Q: What does r2SCAN+rVV10 give for tetragonal Zn2PI in I-42d?
A: The calculated band gap is 2.4 eV.